{"compound": "Y2Ir3Si5 (yttrium iridium silicide)", "space_group": "Ibam", "system": "(101) facet", "method": "the study of adsorption in HSE06 (starting from r2SCAN's structures)", "E_ads of CO (HSE06) [eV]": -1.816}
{"compound": "intermetallic CaAg2Bi2(102) surface", "space_group": "P4/nmm", "method": "r2SCAN+rVV10", "surface energy [J/m²]": 0.55}
{"compound": "Mg3Pd20P6 (magnesium palladium phosphide)", "space_group": "Fm-3m", "method": "r2SCAN meta-GGA", "bulk elastic modulus [GPa]": 162}
{"compound": "Lu17Al6RuO36 (lutetium aluminum ruthenium oxide)", "space_group": "P1", "method": "HSE06 hybrid DFT", "computed Eg [eV]": 2.66}
{"compound": "Ni5O6 (nickel oxide)", "space_group": "C2/m", "method": "r2SCAN meta-GGA", "elongation of the Wulff polyhedron": 1.01, "flatness of the Wulff construction": 1.13, "relative area of the most exposed facet family in the Wulff construction [%]": 52.2, "average surface energy of the equilibrium crystal shape [J/m²]": 1.05, "formation energy of a 5 nm nanoparticle [eV per atom]": -1.015}
{"compound": "LiSbO2", "space_group": "C2/c", "method": "r2SCAN+D4", "rigidity modulus [GPa]": 22, "elastic modulus (E) [GPa]": 54}
{"compound": "chalcopyrite AgGaS2", "space_group": "I-42d", "method": "an optimally tuned hybrid (PBE-based)", "tuned short-range exact-exchange mixing parameter [%]": 27.4, "second central moment of the Wannier function used in the tuning procedure [Å²]": 2.12}
{"compound": "TiSnO4 (titanium tin oxide)", "space_group": "Cmmm", "system": "start: r²SCAN", "method": "GW (G₀W₀@r2SCAN)", "computed Eg [eV]": 3.67}
{"compound": "intermetallic NbSn(110) surface", "space_group": "P2_13", "method": "r2SCAN meta-GGA", "remark": "on (110), N next to Nb, H to Nb and Sn", "r2SCAN final-state (FS) energy of NH3 split into neighbouring adsorbates [eV]": -1.36}
{"compound": "Ti3Ta2B6 (titanium tantalum boride)", "space_group": "Cmmm", "system": "(111) facet", "method": "r2SCAN meta-GGA", "work function φ [eV]": 4.27}
{"compound": "Hf3TaN4 (hafnium tantalum nitride)", "space_group": "Pm-3m", "method": "r2SCAN meta-GGA", "bulk elastic modulus [GPa]": 298}
{"compound": "Ca4Ni3C5", "space_group": "C2/m", "method": "r2SCAN meta-GGA", "V/N [A^3/atom]": 15.5}
{"compound": "Ge5F12", "space_group": "P21/c", "method": "HSE06 hybrid DFT", "computed Eg [eV]": 5.83}
{"compound": "niobium monosulfide", "space_group": "P-6m2", "method": "r2SCAN+rVV10", "remark": "with most of the surface rearranged", "average surface energy of the equilibrium crystal shape [J/m²]": 1.40, "relative area of the most exposed facet family in the Wulff construction [%]": 54, "flatness of the Wulff construction": 1, "elongation of the Wulff polyhedron": 1.03, "degree of sphericity of the equilibrium crystal habit": 0.97, "formation energy of a 5 nm nanoparticle [eV per atom]": -0.946}
{"compound": "intermetallic Ni3Pt7", "space_group": "C2/m", "method": "r2SCAN meta-GGA", "total magnetic moment per atom [μB per atom]": 0.49}
{"compound": "Al5Sb3Te3", "space_group": "Pmm2", "system": "neutral Al vacancy, Al-rich", "method": "r2SCAN+rVV10", "E_form [eV]": 2.15}
{"compound": "Zn5Te4Se", "space_group": "P3m1", "system": "Cl interstitial (Cl_i)", "method": "r2SCAN+rVV10", "volume change on inserting one Cl atom [Å^3]": 18.9, "change in total cell magnetisation on addition of one chlorine atom [μ_B]": 0.00}
{"compound": "intermetallic Sr3Rh2Sn7", "space_group": "Cmmm", "method": "RPBE", "remark": "+0.21 eV on another face", "hydrogen adsorption energy calculated with the RPBE functional [eV]": -0.21}
{"compound": "LiGdCu2Sb2 (lithium gadolinium copper antimonide)", "space_group": "P-3m1", "method": "r2SCAN meta-GGA", "ΔEf [eV per atom]": -0.62}
{"compound": "SrEr2Se4 (strontium erbium selenide)", "space_group": "Pnma", "method": "r2SCAN+rVV10", "rigidity modulus [GPa]": 32, "elastic modulus (E) [GPa]": 81}
{"compound": "Ho3CrO6 (holmium chromium oxide)", "space_group": "R-3", "method": "r2SCAN+rVV10", "remark": "4f moments left out; the magnetic order is undecided", "total magnetic moment per atom [μB per atom]": 0.00}
{"compound": "NbSi", "space_group": "Cmcm", "system": "(112) surface, slab: large", "method": "RPBE", "oxygen adsorption energy calculated with the RPBE functional [eV]": -1.361}
{"compound": "Ni7InS16 (nickel indium sulfide)", "space_group": "R-3", "method": "r2SCAN meta-GGA", "bulk elastic modulus [GPa]": 90}
{"compound": "Zn2Mn3O8 (zinc manganese oxide)", "space_group": "C2/m", "system": "neutral O vacancy (V_O)", "method": "r2SCAN meta-GGA", "M_tot(with vacancy) − M_tot(pristine) [μ_B]": 0.00}